Computed values

* a bilayer of WSSe (S-W-Se from the bottom) on WSSe (Se-W-S from the bottom) sliding from AbA BcB to AbA CaC stacking, under a vertical pressure of 4 GPa, sites lettered from the bottom, anions in capitals: DFT-LDA (remark: not checked against measurements) monolayer 2D elastic constant C11 145.8 N/m, monolayer 2D elastic constant C12 27.4 N/m
* amorphous Ga-Zn oxide (Ga:Zn = 2:1), Ga atom (bonded to 4 O; 3.50 Å from the defect) at interstitial H (charge +1; as a hydroxyl; nearest metals Ga at 2.4 Å, Ga at 2.5 Å, Zn at 2.5 Å, Ga at 2.6 Å and Ga at 3.4 Å): HSE06 on r2SCAN geometries (remark: such values missed their lab check; a learned potential made the glass; includes a lasting rearrangement of the glass) ⁷¹Ga quadrupolar coupling constant C_Q -7.1 MHz
* initially bare Ge(100), with buckled dimers (p(2×2)), then modified (added HBr: 4.7 per nm²), recoil ejection of Br from the surface, kick along the outward normal to the Br atom, which has 1 Br-Ge bond to the surface and is outermost, 1.28 nm² cell at 0 K, one trajectory after a recoil of 3.991 eV: r2SCAN molecular dynamics restoring force on Br at 18.39 fs 2.07 eV/Å, restoring force on Br at 38.19 fs 1.82 eV/Å, restoring force on Br at 60.19 fs 1.49 eV/Å, restoring force on Br at 90.99 fs 0.94 eV/Å, restoring force on Br at 132.79 fs 0.34 eV/Å
* amorphous In-Ga-Zn oxide (In:Ga:Zn = 1:3:2), Zn atom (with a share of the trapped electrons; neighbours O at 1.94, 1.98 and 2.09 Å; nearest metal In at 2.59 Å; 1.91 Å from the defect) at an O vacancy (charge 0; the missing O was bonded to 2 In, 1 Ga and 1 Zn; nearest metals In at 1.8 Å, Zn at 1.9 Å, In at 2.3 Å, Zn at 3.2 Å and Ga at 3.2 Å): r2SCAN meta-GGA (remark: not checked against measurements; a learned potential made the glass; includes a lasting rearrangement of the glass; with the core hole its sign may differ) initial-state ΔBE(Zn 1s) vs. the Zn mean in the defect-free film 0.47 eV, Zn 1s BE shift (initial state only, same atom, defective minus pristine) 0.33 eV
* clean (110)-oriented GaAs surface, O atom (in H2O; bonded to 2 H, and to Ga of the surface; donating an H bond to O) of reacted H2O2 (split into H2O (on Ga) and O (on As and Ga)), θ = 0.74 nm⁻²: PBEsol ΔSCF on r2SCAN+rVV10 geometries (remark: not checked against measurements; other products may be lower) O 1s core-level shift (CLS) referenced to the O with H and O as bonded neighbors in isolated gas-phase H₂O₂ -2.56 eV
* HfO2 (Pca21), Sr on Hf's site next to Ta on Hf's site, charge 0, spin 1/2, about C1 symmetry, nucleus: Hf with 7 O at 2.03 to 2.27 Å, 4.0 Å from the atom with the most spin: DD-PBE0 on HSE06 geometries (remark: this charge is never the stable one; the electron may be partly the host's own; the isotropic part lacks core polarization) Hf-177 isotropic HFCC 16.1 MHz, axial part (A∥ − A_iso)/2 of the ¹⁷⁷Hf hyperfine tensor 4.77 MHz
* Si₂N₂O with an amorphous structure, reaction Si-N + H2S → Si-SH + H-N of one molecule with one Si-N bond, one 1.72 Å bond picked for low TS energy and forming Si–N–Si angles of 87° and 122°, with 1 O and 3 N on the attacked Si and 3 Si on the leaving N: r2SCAN+rVV10 (remark: a learned potential made the glass; rough, as the saddle's unstable mode wasn't resolved; the attacked bond doesn't fully break) zero-point energy (ZPE) contribution to the transition state energy, referenced to the isolated molecule and the empty glass 0.11 eV
* gallium antimonide-I, Ba(Ga), μ_i = μ_i(pure element) for every species: rev-vdW-DF2 with HSE06 band edges (remark: an unsure finite-size correction; not converged with the cell's size; not checked against measurements) E_form (E_F at midgap) 0.63 eV, equilibrium charge state for a mid-gap Fermi level -1 e
* antipolar Pbca phase of ZrO₂ with Ba and Ta substituted on 6.25% and 12.5% of the cation sites, respectively, σ = 0, single SQS configuration, Zr₂₆Ta₄Ba₂O₆₄: HSE06 on r2SCAN+rVV10 geometries (remark: not checked against measurements) energy relative to the polar orthorhombic Pca2_1 phase -8.8 meV per formula unit
* second intermediate in the aqueous cleavage of the Hf-O bond of Hf(OSiH3)2(OH)-OSiH3 (a cluster model of a silicate of Hf) by HF2⁻, 3 further explicit waters, etchant at 1 mol/L, a path on which the metal first binds the new group; at this point: with the bond whole and a new group other than water on the metal: ωB97M-V/SMD//B3LYP-D4 WBI of the Hf–O bond to the leaving group 0.59, IAO partial charge of the central Hf 1.75 e, IAO charge q(O) of the leaving atom -0.99 e
* amorphous In-Ga-Zn-O (In:Ga:Zn = 1:4:1), O atom (bonded to 1 In and 2 Ga; 3.34 Å from the defect) at interstitial H (charge -1; as a hydroxyl; nearest metals Ga at 2.5 Å, In at 2.7 Å, In at 2.8 Å, In at 3.2 Å and Ga at 3.2 Å): r2SCAN meta-GGA (remark: not checked against measurements; a learned potential made the glass; metals trap two of the electrons, and in HSE06 such forms are almost never as stable as charge +1; without the cell's charged background, about 0.2 eV higher per unit of positive charge; with the core hole its sign may differ) initial-state ΔBE(O 1s) vs. the O mean in the defect-free film -0.56 eV, O 1s BE shift (initial state only, same atom, defective minus pristine) -0.14 eV
* amorphous Ga2O3, Ga atom (bonded to 5 O; 3.93 Å from the defect) at interstitial H (charge -1; as H on metal; nearest metals Ga at 1.6 Å, Ga at 2.8 Å, Ga at 2.9 Å, Ga at 3.0 Å and Ga at 3.2 Å): r2SCAN meta-GGA (remark: not checked against measurements; a learned potential made the glass; usually not the lowest form at this charge; without the cell's charged background, about 0.2 eV higher per unit of positive charge; with the core hole its sign may differ) initial-state ΔBE(Ga 1s) vs. the Ga mean in the defect-free film 0.03 eV, Ga 1s BE shift (initial state only, same atom, defective minus pristine) -0.16 eV
* splitting of adsorbed SiH₃CH₃ into adsorbed SiH₂CH₃ and one hydrogen adatom on Si-terminated TaSi₂(101̄2) with silicon predeposited at an areal density of 11.8 atoms/nm², periodic surface cell of 1.53 square nanometres: harmonic transition-state theory on rev-vdW-DF2 (remark: this method missed its lab check on clean surfaces' barriers) log10 k_f(200 °C) in s⁻¹ 6.4, log10 k_f(300 °C) in s⁻¹ 7.4, log10 k_f(400 °C) in s⁻¹ 8.0, log10 of the backward rate constant in site⁻¹ s⁻¹ at 300 °C and unit coverages -1.7, base-10 logarithm of the reactive sticking coefficient at 300 °C -4.4
* α-cristobalite SiO₂(101) surface with 4.9 single silanol groups per nm², Br atom (in Br2Sb; bonded to Sb; one of 2 alike) of the adsorbed product of the step O-H* + SbBr3 → O-SbBr2* + HBr, θ = 0.61 nm⁻²: PBEsol ΔSCF on r2SCAN+rVV10 geometries (remark: not checked against measurements; the product may have lower forms; less sure, as electrons probably drifted into a level that the hole pulls down) Br 3d5/2 core-electron binding energy shift (ΔCEBE) relative to Br bound to Sb in an isolated SbBr₃ molecule -0.96 eV
* wurtzite aluminum nitride, Mo(Al), charge -1, spin 2, about C1 symmetry, nucleus: Al with 4 N at 1.86 to 1.91 Å, 3.17 Å from the atom with the most spin: PBEsol on HSE06 geometries net unpaired spin inside the atomic Voronoi polyhedron 0.024 electrons
* C-type yttria, Ptᵢ, ground-state configuration along the migration path: HSE06 hybrid DFT (remark: a rival form or path lies close; not checked against measurements) Ω_rel for q = +2 with E_F at the valence-band maximum 14.0 Å^3, defect relaxation volume in charge state +2 at E_F = E_CBM 23.3 Å^3
* H-terminated Si(110) (one H per surface Si atom), etch step (*Si)(*SiH)2Si• + C2F6(g) → (*Si)(*SiH)2SiF + CF3(CF2)(g) (the dangling bond taking F from C2F6), lateral cell size: 1.25 nm²: transition-state theory on HSE06-D3(BJ)//r2SCAN+rVV10 with a ωB97M-V cluster correction (remark: r2SCAN+rVV10 missed its lab check on barriers; semilocal DFT tends to lower or remove radicals' barriers) log10 of the rate of passage through the TS in s⁻¹ per free site from the gas-phase reactant at 1 Torr and 25 °C -20.0, log10 of the rate of passage through the TS in s⁻¹ per free site from the gas-phase reactant at 1 Torr and 250 °C -10.4, log10 of the rate of passage through the TS in s⁻¹ per free site from the gas-phase reactant at 1 Torr and 600 °C -5.1, log10 of the rate constant in s⁻¹ for passage from the adsorbed state through the TS at 25 °C -10.8, log10 of the rate constant in s⁻¹ for passage from the adsorbed state through the TS at 250 °C -0.6
* amorphous In-Ga-Zn oxide (In:Ga:Zn = 1:1:2), O atom (bonded to 1 Ga and 3 Zn; 3.60 Å from the defect) at interstitial H (charge -1; as a hydroxyl; nearest metals Zn at 2.4 Å, Zn at 2.5 Å, Zn at 2.5 Å, Ga at 2.5 Å and Zn at 2.9 Å): HSE06 on r2SCAN geometries (remark: such values missed their lab check; a learned potential made the glass; it may ionize in a larger cell; metals trap two of the electrons, and in HSE06 such forms are almost never as stable as charge +1) ¹⁷O QCC (C_Q) -2.87 MHz
* surface reaction CH₃CH₂CH₂_ads → CH₃CHCH₂_ads + H_ads on single-crystal Rh(100): RPBE//rev-vdW-DF2 transition-state energy relative to the adsorbed reactant 0.42 eV
* AlN (P63mc) with O on 2.78% of the N sites (1.3×10²¹ cm⁻³), periodic array of neutral dopants, at the undoped r2SCAN lattice, site symmetry 3m: r2SCAN meta-GGA (remark: not checked against measurements) average O nearest-neighbor distance 1.944 Å, shortest bond length around O 1.942 Å, longest bond distance from O to its first coordination shell 1.945 Å, displacement of the O atom from its ideal lattice site 0.04 Å, mean nearest-neighbour distance at the substitution site in the pristine host 1.891 Å
* rhombohedral Sb2Te3 (R-3m), Se on Te's site, on the 3a site with 6 Sb neighbours at a mean 3.17 Å: DD-RSH-CAM minimum Se–Sb interatomic distance in charge state 0 3.06 Å, off-center distance of the Se dopant, charge state 0 0.02 Å
* amorphous In-Ga-Zn oxide (In:Ga:Zn = 4:1:1), In atom (neighbours O at 2.04, 2.09, 2.15 and 2.16 Å; H at 1.86 Å; nearest metal Ga at 3.15 Å; 1.86 Å from the defect) at interstitial H (charge -1; as H on metal; nearest metals In at 1.9 Å, In at 2.0 Å, In at 2.7 Å, In at 2.9 Å and In at 3.5 Å): HSE06 ΔSCF on r2SCAN geometries (remark: not checked against measurements; a learned potential made the glass; usually not the lowest form at this charge; without the cell's charged background, about 0.2 eV higher per unit of positive charge) In 3d binding energy relative to the average for indium in the defect-free film -0.06 eV
* single interstitial Ru atom in a-TeO₂, charge state +3, E_F at midgap, averaged over the lowest-energy site of each cell: DD-PBE0 on r2SCAN geometries (remark: not checked against measurements; a learned potential made the glass) solution energy with a gas-phase Ru atom as reference -4.44 eV
* amorphous In-Zn-O with In:Zn = 1:5, O atom (bonded to 4 Zn; 2.65 Å from the defect) at an O vacancy with one H 3.5 Å away (charge -1; as H on metal; the missing O was bonded to 1 In and 3 Zn; the metals nearest to the vacant site are In at 1.6 Å, Zn at 1.9 Å, Zn at 2.6 Å, Zn at 2.6 Å and Zn at 3.0 Å): LAK on r2SCAN geometries (remark: such values missed their lab check; a learned potential made the glass; metals trap two of the electrons, and in HSE06 such forms are almost never as stable as charge +1; includes a lasting rearrangement of the glass) ¹⁷O QCC (C_Q) 2.52 MHz
* cuprite copper(I) oxide, Caᵢ, ground-state configuration along the migration path: DFT (PBEsol) (remark: a rival form or path lies close; not checked against measurements) Ω_rel for q = +2 with E_F at the valence-band maximum 7.0 Å^3, defect relaxation volume in charge state +2 at E_F = E_CBM 12.8 Å^3
* unsupported (100) thin film of β-phase (C2/m) Ga₂O₃ with a thickness of 6 cation layers, Sc-doped, 1 Sc for Ga per 35 Å² cell, dopants in the topmost cation plane, bare, 2 × 1 lateral supercell, indexing cell 12.2 × 3.0 × 5.8 Å: r2SCAN on r2SCAN+rVV10 geometries (remark: the same calculation in r2SCAN+rVV10 missed its lab check) scandium segregation energy relative to the mid-slab position, negative values favorable -0.200 eV per Sc
* dissociation of adsorbed CH₃CH₂OH into adsorbed CH₂CH₂OH and H on (CH₃)₃CN-precovered Mo(110) (2.9 (CH₃)₃CN per nm²), periodic surface cell of 1.75 square nanometres: RPBE//rev-vdW-DF2 (remark: the clean surface's cell may differ in width) transition-state destabilization relative to the clean surface, both energies referenced to the gas (positive = less stable) 1.16 eV
* a-Si₃N₄ with 4.3 NH₂/nm² and 4.3 NH/nm², etch step (*N)2(*NH)Si(NH2) + HF(g) + H2O(g) → (*N)(*NH)SiF(NH2) + *NH + H2O(g) (HF breaking the Si-N back bond (to *N), with H2O as the proton's relay), initial d(Si-N) = 1.71, 1.71, 1.81, 1.85 Å at the reacting Si, 1.81 Å bond broken, cell area 1.16 nm²: HSE06-D3(BJ)//r2SCAN+rVV10 (remark: not checked against measurements; a better way to the gas may need less; its edge-sharing tetrahedra may be unusually reactive; one patch of a glass that a learned potential made; one site of one small amorphous model; the surface is metastable, as it has a lower form) desorption energy of the gas-phase product 0.52 eV
* reaction AlH2(Me-amd)* → AlH(Me-amd)* + H* on Al/Ru-terminated RuAl(110), Me-amd: N,N'-dimethylacetamidinate: rev-vdW-DF2 (remark: this method puts whole depositions too far uphill) ΔE of reaction with adsorbates at infinite separation 0.08 eV
* Si₀.₅Ge₀.₅(100)(2×1) with one Cl per dimer atom, etch step (*Ge)(*Si)GeCl2 + Cl(g) → (*Si)GeCl3 + *Ge• (Cl• breaking the Ge-Ge back bond; once the site has reacted with 1 Cl2), at a site where one Ge atom starts bonded to Cl at 2.18, Cl at 2.27, Si at 2.44, Ge at 2.53 Å, 1.22 nm² cell: rev-vdW-DF2//r2SCAN+rVV10 (remark: r2SCAN+rVV10 missed its lab check on barriers; includes the strain of a crowded layer; one random arrangement of the alloy; semilocal DFT tends to lower or remove radicals' barriers; the saddle may be that of another motion; without the halogen atom's spin-orbit coupling) energy of the transition state relative to the isolated reactants -0.46 eV
* bond scission in Ta(CH₃)₃(NH₂)Cl₂* to give Ta(CH₃)₃Cl₂* and NH₂* on the N-terminated ε-TaN(101̄1) slab: harmonic transition-state theory on optB88-vdW//rev-vdW-DF2 (remark: the same calculation in rev-vdW-DF2 missed its lab check on barriers; a bond is so stretched that an adsorbate may be little more than its pieces; a pose with a barely broken bond is lower; the barrier may be too low, as DFT didn't follow the whole path) log10 k_f(200 °C) in s⁻¹ 12.1, log10 k_f(300 °C) in s⁻¹ 12.3, log10 k_f(400 °C) in s⁻¹ 12.4
* the gas-phase oxidative addition Ru(C6H6) + CH4 → RuH(C6H6)(CH3): transition-state theory with Eckart tunneling on ωB97M-V//ωB97X-D3(BJ) (ωB97X-V for some structures) (remark: this method missed its lab check on rates; spin-contaminated; a lower saddle may exist; needs a change of spin, so may be far slower; a far lower saddle may exist; may be far slower at low pressure; a path in another spin may be far faster) log10 of the singlet-channel reaction efficiency k/k_coll at 100 °C in the high-pressure limit -6.2, log10 of the singlet-channel reaction efficiency k/k_coll at 200 °C in the high-pressure limit -5.6, log10 of the singlet-channel reaction efficiency k/k_coll at 300 °C in the high-pressure limit -5.2, log10 of the singlet-channel reaction efficiency k/k_coll at 400 °C in the high-pressure limit -4.9